| crystal | case | method | remark | result |
|---|---|---|---|---|
| cyclo[CH(SiCl)CHCHCHCH]* → (Cp)* + SiCl* on the Sc/Si-terminated ScSi(010) surface (axes c < a < b) | - | harmonic transition-state theory on r²SCAN+rVV10//rev-vdW-DF2 | the same calculation in rev-vdW-DF2 missed its lab check on barriers; the path may rise further; only an estimate, as no saddle converged | log10 of the forward rate constant in s⁻¹ at 200 °C 9.0; log10 of the forward rate constant in s⁻¹ at 300 °C 9.4; log10 of the forward rate constant in s⁻¹ at 400 °C 9.7 |
| the reaction Pt(CH3)* → Pt(CH2)* + H* on Pt(111) | - | harmonic transition-state theory on rev-vdW-DF2 | this method missed its lab check on barriers; the barrier may be too low, as DFT didn't follow the whole path | log10 of the forward rate constant in s⁻¹ at 200 °C 4.7; log10 of the forward rate constant in s⁻¹ at 300 °C 6.0; log10 of the forward rate constant in s⁻¹ at 400 °C 6.9; log10 of the reverse rate constant in s⁻¹ at 300 °C, per site at unit coverages 6.4 |
| reaction Mo((CH3)3CN)2(N(CH3)2)2* → Mo((CH3)3CN)2(CH3NCH2)(N(CH3)2)* + H* on Si-terminated tetragonal MoSi2(112) precovered with 4.8 H per nm² | slab cell with a surface area of 1.65 nm² | harmonic transition-state theory on optB88-vdW//rev-vdW-DF2 | the same calculation in rev-vdW-DF2 missed its lab check on clean surfaces' barriers; the barrier may be far too high, as the path may not begin at the reactant's lowest pose; the surface itself rearranges; the layer rearranges into a higher form than its reference, and a lower one may exist; may be too fast, as any rise to the separated fragments isn't counted | log10 of the forward rate constant in s⁻¹ at 200 °C 0.8; log10 of the forward rate constant in s⁻¹ at 300 °C 2.6; log10 of the forward rate constant in s⁻¹ at 400 °C 4.0; log10 of the reactive sticking coefficient at 300 °C, neglecting site blocking by the layer 0.0 |
| the reaction TaI2* → TaI* + I* on Al-terminated Al3Ta(110) precovered with 9.3 C per nm² | 1.4 nm² cell | harmonic transition-state theory on rev-vdW-DF2 | this method missed its lab check on clean surfaces' barriers; the surface itself rearranges; the layer rearranges into a lower form than its reference; a pose with a barely broken bond is lower; an adsorbed state may be short-lived; the layer has a lower arrangement that the search missed; counts from the reactant's rearranged layer; the top may be too high, as its layer is in a higher form than the reactant's; the search may have missed a lower arrangement of the layer; may include a further rebuilding of the surface | log10 of the forward rate constant in s⁻¹ at 200 °C 5.6; log10 of the forward rate constant in s⁻¹ at 300 °C 6.8; log10 of the forward rate constant in s⁻¹ at 400 °C 7.6 |
| the reaction NH3* → NH2* + H* on Rh(111) precovered with 9.9 CO per nm² | 1.01 nm² cell | harmonic transition-state theory on RPBE//rev-vdW-DF2 | - | log10 of the forward rate constant in s⁻¹ at 200 °C -6.0; log10 of the forward rate constant in s⁻¹ at 300 °C -2.6; log10 of the forward rate constant in s⁻¹ at 400 °C -0.2; log10 of the reverse rate constant in s⁻¹ at 300 °C, per site at unit coverages 5.9; log10 of the reactive sticking coefficient at 300 °C, neglecting site blocking by the layer -15.2 |
| reaction Ir(CH2CHCHCH2)(Cp)* + O* → Ir(cyclo[CCHCHCHCH])(CH2CHCHCH2)* + OH* on Ir(100) | - | harmonic transition-state theory on optB88-vdW//rev-vdW-DF2 | the same calculation in rev-vdW-DF2 missed its lab check on barriers | log10(k$_{f}$/s⁻¹) at 200 °C, per site at unit coverages 11.8; log10(k$_{f}$/s⁻¹) at 300 °C, per site at unit coverages 11.9; log10(k$_{f}$/s⁻¹) at 400 °C, per site at unit coverages 11.9 |
| reaction MoH2Cp2* → MoHCp2* + H* on Mo(110) precovered with 11.4 H per nm² | slab cell with a surface area of 1.75 nm² | harmonic transition-state theory on r²SCAN+rVV10//rev-vdW-DF2 | the same calculation in rev-vdW-DF2 missed its lab check on clean surfaces' barriers; an adsorbate's ring lies on the surface, and has nearly left its metal; an adsorbed state may be short-lived; may be too fast, as any rise to the separated fragments isn't counted | log10 of the forward rate constant in s⁻¹ at 200 °C 11.8; log10 of the forward rate constant in s⁻¹ at 300 °C 12.1; log10 of the forward rate constant in s⁻¹ at 400 °C 12.3 |
| reaction of adsorbed HCl with adsorbed O to give adsorbed OH and adsorbed Cl on the (110) surface of RuAl terminated by both Al and Ru | - | harmonic transition-state theory on rev-vdW-DF2 | this method missed its lab check on barriers | log10(k$_{f}$/s⁻¹) at 200 °C, per site at unit coverages 12.7; log10(k$_{f}$/s⁻¹) at 300 °C, per site at unit coverages 12.7; log10(k$_{f}$/s⁻¹) at 400 °C, per site at unit coverages 12.6; log10 of the reverse rate constant in s⁻¹ at 300 °C, per site at unit coverages 4.8 |
| reaction Co(CH3CH(CH2)CH3)(tmeda)Cl* → Co(CH3C(CH2)CH3)(tmeda)Cl* + H* on Al/Co-terminated CoAl(110) | tmeda: tetramethylethylenediamine | harmonic transition-state theory on rev-vdW-DF2 | this method missed its lab check on barriers; a bond is so stretched that an adsorbate may be little more than its pieces; the barrier may be far too high, as the path may not begin at the reactant's lowest pose | log10 of the forward rate constant in s⁻¹ at 200 °C 6.2; log10 of the forward rate constant in s⁻¹ at 300 °C 7.4; log10 of the forward rate constant in s⁻¹ at 400 °C 8.3; log10 of the reverse rate constant in s⁻¹ at 300 °C, per site at unit coverages 4.9 |
| the reaction CoCp(CO)2* → CoCp(CO)* + CO* on Co/Si-terminated CoSi(100) precovered with 2.6 N(CH3)2 per nm² | 1.56 nm² cell | harmonic transition-state theory on RPBE//rev-vdW-DF2 | an adsorbed state may be short-lived; no saddle, as the path falls straight to the products; may be too fast, as any rise to the separated fragments isn't counted; the reactant is unbound in this method, so this means little | log10 of the forward rate constant in s⁻¹ at 200 °C 6.7; log10 of the forward rate constant in s⁻¹ at 300 °C 7.9; log10 of the forward rate constant in s⁻¹ at 400 °C 8.7 |
| surface reaction RuO$_{4}$_ads → RuO$_{3}$_ads + O_ads on Ru(10$\bar{1}$5) with 5.9 × 10¹⁴ cm⁻² of preadsorbed Si | slab cell with a surface area of 1.35 nm² | harmonic transition-state theory on RPBE//rev-vdW-DF2 | the barrier may be far too high, as the top wasn't joined to the reactant; no saddle, as the path falls straight to the products; may be too fast, as any rise to the separated fragments isn't counted | log10 of the forward rate constant in s⁻¹ at 200 °C 7.8; log10 of the forward rate constant in s⁻¹ at 300 °C 8.7; log10 of the forward rate constant in s⁻¹ at 400 °C 9.3; log10 of the reactive uptake coefficient per gas-surface collision at T = 300 °C 0.0 |
| reaction Al(hfac)Cl* → Al(hfac)* + Cl* on Al/Cu-terminated θ-CuAl2(101) | hfac: hexafluoroacetylacetonate | harmonic transition-state theory on r²SCAN+rVV10//rev-vdW-DF2 | the same calculation in rev-vdW-DF2 missed its lab check on barriers | log10 of the forward rate constant in s⁻¹ at 200 °C 7.5; log10 of the forward rate constant in s⁻¹ at 300 °C 8.4; log10 of the forward rate constant in s⁻¹ at 400 °C 9.1; log10 of the reverse rate constant in s⁻¹ at 300 °C, per site at unit coverages 10.3 |
| elementary step CHCHCHCHC(ad) → CHCHCHC(ad) + CH(ad) on HfSi(210) terminated by Si atoms (axis order b < c < a) | - | harmonic transition-state theory on RPBE//rev-vdW-DF2 | the barrier may be too low, as DFT didn't follow the whole path | log10 of the forward rate constant in s⁻¹ at 200 °C 1.1; log10 of the forward rate constant in s⁻¹ at 300 °C 3.2; log10 of the forward rate constant in s⁻¹ at 400 °C 4.7; log10 of the reverse rate constant in s⁻¹ at 300 °C, per site at unit coverages 3.5 |
| the reaction SiF3CH3* → SiF2CH3* + F* on Co/Si-terminated CoSi2(110) | - | harmonic transition-state theory on optB88-vdW//rev-vdW-DF2 | the same calculation in rev-vdW-DF2 missed its lab check on barriers | log10 of the forward rate constant in s⁻¹ at 200 °C 0.7; log10 of the forward rate constant in s⁻¹ at 300 °C 2.7; log10 of the forward rate constant in s⁻¹ at 400 °C 4.1; log10 of the reverse rate constant in s⁻¹ at 300 °C, per site at unit coverages 2.1; log10 of the reactive uptake coefficient per gas-surface collision at T = 300 °C -9.7 |
| reaction Al(CH3CH(CH2)CH3)2(acac)* → Al(CH3CH(CH2)CH3)2* + acac* on Al/Cu-terminated η2-CuAl(001) (axes b < c < a) | acac: acetylacetonate | harmonic transition-state theory on r²SCAN+rVV10//rev-vdW-DF2 | the same calculation in rev-vdW-DF2 missed its lab check on barriers; only an estimate, as no saddle converged | log10 of the forward rate constant in s⁻¹ at 200 °C -2.8; log10 of the forward rate constant in s⁻¹ at 300 °C 0.1; log10 of the forward rate constant in s⁻¹ at 400 °C 2.2; log10 of the reverse rate constant in s⁻¹ at 300 °C, per site at unit coverages 5.2; log10 of the reactive uptake coefficient per gas-surface collision at T = 300 °C 0.0 |
| SiH$_{3}$N(CH$_{3}$)$_{2}$(ads) → SiH$_{2}$N(CH$_{3}$)$_{2}$(ads) + H(ads) on acac-precovered (1.9 nm⁻²) Ni/Si-terminated NiSi(111) | 1.54 nm² cell, acac: acetylacetonate | harmonic transition-state theory on optB88-vdW//rev-vdW-DF2 | the same calculation in rev-vdW-DF2 missed its lab check on clean surfaces' barriers; an adsorbed state may be short-lived; the saddle has no imaginary mode on a rigid slab; may be too fast, as any rise to the separated fragments isn't counted | log10 of the forward rate constant in s⁻¹ at 200 °C 8.8; log10 of the forward rate constant in s⁻¹ at 300 °C 9.4; log10 of the forward rate constant in s⁻¹ at 400 °C 9.8 |
| CH$_{3}$CCHC(CH$_{3}$)O(ads) → CH$_{3}$CCHCCH$_{3}$(ads) + O(ads) on Al-terminated NiAl(100) | - | harmonic transition-state theory on RPBE//rev-vdW-DF2 | a lower path, on which other bonds change too, may exist | log10 of the forward rate constant in s⁻¹ at 200 °C 8.0; log10 of the forward rate constant in s⁻¹ at 300 °C 8.9; log10 of the forward rate constant in s⁻¹ at 400 °C 9.6; log10 of the reverse rate constant in s⁻¹ at 300 °C, per site at unit coverages -2.7 |
| the reaction SiClI* → SiCl* + I* on Si/Ti-terminated Ti5Si3(0001) | - | harmonic transition-state theory on RPBE//rev-vdW-DF2 | the program warned about an electronic state; further bonds break past the saddle | log10 of the forward rate constant in s⁻¹ at 200 °C 1.6; log10 of the forward rate constant in s⁻¹ at 300 °C 3.5; log10 of the forward rate constant in s⁻¹ at 400 °C 4.9; log10 of the reverse rate constant in s⁻¹ at 300 °C, per site at unit coverages -3.0 |
| the reaction Si(CH3)3(OH)* → Si(CH3)3* + OH* on W(110) | - | harmonic transition-state theory on r²SCAN+rVV10//rev-vdW-DF2 | the same calculation in rev-vdW-DF2 missed its lab check on barriers | log10 of the forward rate constant in s⁻¹ at 200 °C 5.6; log10 of the forward rate constant in s⁻¹ at 300 °C 6.6; log10 of the forward rate constant in s⁻¹ at 400 °C 7.3; log10 of the reverse rate constant in s⁻¹ at 300 °C, per site at unit coverages 0.3; log10 of the reactive uptake coefficient per gas-surface collision at T = 300 °C -0.3 |
| reaction SiH4* + F* → SiH3* + HF* on Si-terminated MnP-type RhSi(011) (axes b < a < c) precovered with 10.1 F per nm² | slab cell with a surface area of 1.58 nm² | harmonic transition-state theory on rev-vdW-DF2 | this method missed its lab check on clean surfaces' barriers; the surface itself rearranges; the layer rearranges into a lower form than its reference; an adsorbed state may be short-lived; it may split as it lands; the layer has a lower arrangement that the search missed; the barrier may be too high, as the path starts above the reactants' lowest state; may include a further rebuilding of the surface | log10(k$_{f}$/s⁻¹) at 200 °C, per site at unit coverages -11.0; log10(k$_{f}$/s⁻¹) at 300 °C, per site at unit coverages -6.8; log10(k$_{f}$/s⁻¹) at 400 °C, per site at unit coverages -3.9 |
| HfBr$_{4}$* → HfBr$_{3}$* + Br* on Hf/N-terminated HfN(100) | - | harmonic transition-state theory on rev-vdW-DF2 | this method missed its lab check on barriers | log10 of the forward rate constant in s⁻¹ at 200 °C 2.5; log10 of the forward rate constant in s⁻¹ at 300 °C 4.3; log10 of the forward rate constant in s⁻¹ at 400 °C 5.6; log10 of the reverse rate constant in s⁻¹ at 300 °C, per site at unit coverages 9.4; log10 of the reactive uptake coefficient per gas-surface collision at T = 300 °C 0.0 |
| splitting of COH* into OH* + C* on Si-terminated ZrSi$_{2}$(021) (c < a < b axis setting) | - | harmonic transition-state theory on rev-vdW-DF2 | this method missed its lab check on barriers | log10 of the forward rate constant in s⁻¹ at 200 °C 9.0; log10 of the forward rate constant in s⁻¹ at 300 °C 9.6; log10 of the forward rate constant in s⁻¹ at 400 °C 10.0; log10 of the reverse rate constant in s⁻¹ at 300 °C, per site at unit coverages -7.7 |
| surface step [AlH(Me-amd)]_ads → [AlH]_ads + [Me-amd]_ads on the Co(0001) facet | Me-amd: N,N'-dimethylacetamidinate | harmonic transition-state theory on optB88-vdW//rev-vdW-DF2 | the same calculation in rev-vdW-DF2 missed its lab check on barriers | log10 of the forward rate constant in s⁻¹ at 200 °C -0.8; log10 of the forward rate constant in s⁻¹ at 300 °C 1.0; log10 of the forward rate constant in s⁻¹ at 400 °C 2.3; log10 of the reverse rate constant in s⁻¹ at 300 °C, per site at unit coverages 9.6 |
| the reaction SiH2I2* → SiHI2* + H* on Si-terminated Mo5Si3(110) | - | harmonic transition-state theory on optB88-vdW//rev-vdW-DF2 | the same calculation in rev-vdW-DF2 missed its lab check on barriers; it probably has a faster way to split; further bonds break past the saddle | log10 of the forward rate constant in s⁻¹ at 200 °C 4.8; log10 of the forward rate constant in s⁻¹ at 300 °C 6.2; log10 of the forward rate constant in s⁻¹ at 400 °C 7.3; log10 of the reverse rate constant in s⁻¹ at 300 °C, per site at unit coverages 2.1; log10 of the reactive uptake coefficient per gas-surface collision at T = 300 °C 0.0 |